Computed values

According to r2SCAN, PdCuAuGa [No. 47] has an EFG tensor eigenvalue Vzz for Au of -14.6 ×10²¹ V/m², an asymmetry parameter of the electric field gradient at Au of 0.68, an abs(CQ) for Au of 193 MHz and a frequency of the uppermost Au NQR line of 104 MHz. At the r2SCAN level, Lu₂Au₂Sn [No. 136] shows an EFG tensor eigenvalue Vzz for Au of 11.2 ×10²¹ V/m², an asymmetry parameter of the electric field gradient at Au of 0.56, an abs(CQ) for Au of 148 MHz and a frequency of the uppermost Au NQR line of 77.8 MHz. At the r2SCAN level, V4CoIr4 [I4/mmm] shows an EFG tensor eigenvalue Vzz for Ir of 4.10 ×10²¹ V/m², an asymmetry parameter of the electric field gradient at Ir of 0.24, an abs(CQ) for Ir of 80.8 MHz and a frequency of the uppermost Ir NQR line of 40.8 MHz. According to r2SCAN, Mg₃IrZn₈ [No. 160] has an EFG tensor eigenvalue Vzz for Ir of -0.71 ×10²¹ V/m², an asymmetry parameter of the electric field gradient at Ir of 0.00, an abs(CQ) for Ir of 14.1 MHz and a frequency of the uppermost Ir NQR line of 7.04 MHz.